breaking of the Si-O bond in a cluster model of SiO2, Si(OSiH3)(OH)2-OSiH3, on reaction with HF2⁻ in the aqueous phase, associative pathway, 4 additional explicit waters, etchant concentration 1 mol/L; ωB97M-V/SMD//B3LYP-D4 (remark: this method missed its lab check); ΔGPC relative to isolated reactants (T = 25 °C): 19.0 kJ/mol
bond-breaking step MoO2F2* → MoOF2* + oxygen adatom on molybdenum (110) with a preadsorbed CH3 density of 7.1 nm⁻², surface cell area 1.12 nm²; rev-vdW-DF2 (remark: this method missed its lab check on clean surfaces' barriers; the clean surface was searched harder than the layer); transition-state energy relative to that on the clean surface, both referenced to the gas phase: 1.66 eV
the aqueous cleavage of the Ga-O bond of GaCl2(H2O)-OGa(OH)2(H2O) (a cluster model of Ga2O3) by H2O2 (keeping its O-O bond), 3 further explicit waters, etchant at 1 mol/L, a path on which the metal first binds the new group; ωB97M-V/C-PCM//B3LYP-D4 (remark: this method missed its lab check; the metal has fewer neighbors than in many solids, so may react far more easily than its film; the metal may hold too few waters; ωB97M-V's barriers on metals are below measured ones; forms with a further bridge, which can be much lower, were left out); ΔG‡ at 25 °C (maximum rise in G from the reactants or any prior minimum): 27.9 kJ/mol; base-10 logarithm of the per-bond Eyring rate in s⁻¹ at 25 °C and an etchant concentration of 1 mol L⁻¹: 7.9
sphalerite-type BeO with Mg occupying 50% of the cation sublattice, no applied stress, one SQS realization with cell contents Be24Mg24O48; r2SCAN+rVV10 (remark: not checked against measurements); total energy difference with respect to the wurtzite phase: 75.3 meV per formula unit
hexagonal ZnO (P63mc) with Ce substituting for 2.78% of the Zn atoms (1.2×10²¹ cm⁻³), q = 0 dopants in a periodic supercell, undoped-host r2SCAN lattice parameters, site symmetry Cs, scalar-relativistic; LAK on r2SCAN geometries (remark: the same calculation in HSE06 missed its lab check; another form is close in energy, and other methods may prefer it); ΔEBM (pristine host, rigid-band model, equal electron density): 1.319 eV; electron optical mass (pristine host, rigid-band model, same carrier concentration): 0.469 mₑ; bare plasma frequency ωp of the pristine host under rigid-band n-type doping to the same carrier density: 1.86 eV
O vacancy near the interface of a-Al2O3 on ML WSe2, 5.8 Å inside amorphous Al2O3 from interface 1, site coordinated by 4 Al, Fermi level at the valence band maximum of single-layer WSe2, relative to O2 molecules; HSE06+D3(BJ) (remark: one site in one model; not checked against measurements); formation energy of the +1 charge state: 5.32 eV; formation energy of the 0 charge state: 6.58 eV
Al-P bond breaking by HCl(aq) in AlP modeled as an AlCl2(H2O)-PH2 cluster, via initial addition of the incoming ligand to the metal, 1 M etchant as a preformed complex, 3 added explicit waters; LC-ωPBE-D3(BJ)/SMD//B3LYP-D4 (remark: this method missed its lab check; includes the metal's uptake of water; the metal may hold too few waters); Gibbs free energy of association of the separated reactants into the reactant complex at 25 °C: 1.4 kJ/mol; Gibbs free energy of the first transition state (H transfer) relative to the separated reactants at 25 °C: 10.5 kJ/mol; ΔG(INT1) relative to the separated reactants, bond intact and no new ligand but water on the metal, 25 °C: -102.8 kJ/mol; Gibbs free energy of TS2 (Al–Cl bond formation) relative to the separated reactants at 25 °C: -50.3 kJ/mol; ΔG(IM2) relative to isolated reactants (bond unbroken, new metal-bound group other than H₂O, T = 25 °C): -83.3 kJ/mol; G_rel of the 3rd TS (Al-P bond-breaking step, T = 25 °C, zero at isolated reactants): -75.8 kJ/mol
originally bare wurtzite ZnO(10-10) on which O has been replaced by 2 Cl at 0.7 per nm², recoil ejection of ZnCl from the surface, 7.225 eV recoil along the outward surface normal applied to ZnCl as a unit, bridging ligands included, 2 Zn-O, 1 Zn-Cl and 1 Cl-Zn surface bonds, Zn 1.71 Å beneath the topmost atom, 1.34 nm² supercell, T = 0 K, single MD trajectory; r2SCAN molecular dynamics (remark: may be off, as the trajectory didn't conserve energy well); potential energy gain after 15.16 fs: 0.95 eV; potential energy gain after 31.61 fs: 2.31 eV; potential energy gain after 49.61 fs: 3.52 eV; potential energy gain after 70.61 fs: 4.28 eV; potential energy gain after 103.6 fs: 4.69 eV; potential energy gain after 157.6 fs: 5.02 eV